Within r2SCAN+rVV10, rhombohedral NaUF<sub>6</sub> (R-3) is found to have a volume of 15.5 Å³ per atom. Within vdW-DF3-opt2, rhombohedral LiDyS<sub>2</sub> (R-3m) is found to have a volume of 20.0 Å³ per atom. Within r2SCAN+U+V (U and V by linear response), tetragonal CsReF<sub>4</sub> (I4/mcm) (element: Re) is found to have a band gap by r2SCAN+U+V of 3.07 eV. Within DFT (r2SCAN), ilmenite-type CaPbO<sub>3</sub> is found to have a net moment of 0.00 μB per atom. monoclinic NaBiO<sub>2</sub> (C2/c) was studied in DFT (r2SCAN), where its bulk modulus equals 48 GPa. cubic Ta<sub>3</sub>Ni<sub>2</sub>SiC (Fd-3m) was studied in DFT (r2SCAN), where its net moment equals 0.00 μB per atom. RaLaCoTiO6 (R-3) was studied in r2SCAN+U, where its energy of formation equals -2.88 eV per atom. monoclinic Lu<sub>2</sub>TaW<sub>2</sub>Si<sub>4</sub> (P2<sub>1</sub>/c) was studied in DFT-PBE, where its bulk modulus equals 166 GPa. Within DFT (r2SCAN), rhombohedral TlSrPbTaO<sub>6</sub> (R3) is found to have an electronic permittivity by r2SCAN of 5.31. monoclinic AuInCl<sub>4</sub> (C2/c) was studied in hybrid DFT (HSE06), where its calculated least direct gap equals 2.88 eV. CoReO4 (No. 65) was studied in r2SCAN+U+rVV10, where its energy of formation equals -1.63 eV per atom. tetragonal Ce<sub>2</sub>GdTh<sub>5</sub> (I4mm) was studied in DFT (r2SCAN), where its largest atomic moment equals 7.41 μB, its magnetisation equals 0.00 T, its size of the spin polarisation at Fermi level equals 0.0 % and its lead of parallel spins over the best other order equals -6 meV per magnetic atom.